DFT results

orthorhombic La4Ni3Ge12 [Pmm2]; r2SCAN; density of states at the Fermi level 0.29 per eV per atom
tetragonal AgAuGa2S4 [I-4]; r2SCAN shifted to the HSE06 gap; calculated absorption onset relative to the band gap 0.13 eV; photon energy at which the direct absorption coefficient reaches 10 μm⁻¹ 3.05 eV; direct absorption coefficient at 589 nm 3.9 per μm; ideal solar cell efficiency for a 0.5 μm thick absorber with direct absorption only 26.1 %
orthorhombic Ti6Zn5Al [Cmmm]; r2SCAN; L* (CIELAB colour) 79; redness (a*) 1; CIELAB yellow-blue coordinate b* 1; C*_ab 2
6H-perovskite Ba3CaSb2O9; r2SCAN; electron effective mass at 20° from the c axis 0.42 m_0; conduction-band effective mass along b 0.50 m_0; effective mass of electrons at an angle of 20° to the normal of the (100) plane 0.52 m_0
monoclinic BaMg9In3 [C2/m]; r2SCAN; density of states at the Fermi level 0.34 per eV per atom
cubic Ti3Sn [Pm-3m]; r2SCAN; average QTAIM atomic volume of Ti 14.8 Å^3; average QTAIM atomic volume of Sn 29.2 Å^3
trigonal LaIrF6 [P-31c]; HSE06; calculated E_g^dir 4.63 eV; calculated E_g^SOC 4.30 eV; calculated minimum direct band gap with spin-orbit coupling 4.32 eV
Zr2AuAl [P4/mmm]; r2SCAN; average Bader charge of Zr 1.05 e; average Bader charge of Au -1.30 e; average Bader charge of Al -0.81 e